crystal	symmetry	case	functional	remark	result	observed
CaZn2S3	C2/m, No. 12	-	r2SCAN meta-GGA	-	formation energy per atom -1.24 eV atom⁻¹	-
carbon ditelluride	Cmce, No. 64	-	HSE06 hybrid DFT	-	calculated direct gap Eg,dir 1.266 eV	-
C14H4S12	P-1, No. 2	6 GPa	CHGNet 0.3.0+D3(BJ) (machine-learned potential)	without LO-TO splitting	top zone-centre optical mode 3178 1/cm	-
Zn2Pb3S3Se2	Imm2, No. 44	-	PET-OMat-S (machine-learned potential)	-	lowest optical phonon frequency at Γ (imaginary shown as negative) -122.9 1/cm	-
CuGa2PSe2	I-4m2, No. 119	-	SevenNet-0 (machine-learned potential)	-	volume 21.9 Å³/atom	-
RbTiBr3	P63/mmc	-0.8% biaxial strain in the (11-20) plane	OFR2	doubtful: the k-mesh, or the interpolation on it, may be too coarse	net magnetic moment μ 0.28 μB per atom	-
Y2Ni8SiGe	Immm, No. 71	biaxially strained by -1% in the (001) plane	PET-MAD-S 1.6 (machine-learned potential)	-	strain energy Es 2.448 meV atom⁻¹; average of the two in-plane principal stresses (tension taken as positive) -2.924 GPa	-
ZrNAt	Pmmn	-	rev-vdW-DF2	-	formation energy per atom -1.50 eV atom⁻¹	-
ordered Si0.5Sn0.5	P-3m1, No. 164	under uniaxial strain of +2% in the [11-20] direction	HSE06 hybrid DFT	-	average lateral strain -0.397 %	-
bismuth dioxide	P4_2/mnm, No. 136	rutile-type starting structure	MS-B86bl	-	formation energy per atom -0.78 eV atom⁻¹	-
selenium dioxide	C2/c, No. 15	-	rev-vdW-DF2	doubtful: it relaxed to a cell whose proportions differ from the given one's by over 8%	formation energy per atom -0.74 eV atom⁻¹	SeO2 (P42/mbc): formation enthalpy -230.1 kJ/mol (298 K)
nickel dioxide	Fm-3m, No. 225	-	SevenNet-0 (machine-learned potential)	doubtful: it includes the strain energy of another functional's geometry	energy relative to the P-3m1 phase 226.2 meV atom⁻¹	-